compound; case; functional; remark; Bader atomic charge q(O) in the electronic ground state [e]; Bader atomic charge q(O) in the core-hole final state, hole charge counted [e]; extra electrons in the adsorbate's Bader volumes with the core hole relative to the ground state (overestimate of charge transfer)
SiO₂(101) (α-cristobalite, single SiOH: 4.9 nm⁻²); "O atom (in C4H11O3Si; bonded to H and Si; accepting an H bond from O) of the adsorbed product of the step O-Si(OEt)3* + H2O → O-Si(OH)(OEt)2* + EtOH (earlier: Si(OEt)4 binds at O-H and loses OEt as EtOH), adsorbed at an areal density of 0.61/nm²"; r2SCAN on r2SCAN+rVV10 geometries; the product may have lower forms; -1.49; -0.90; 0.12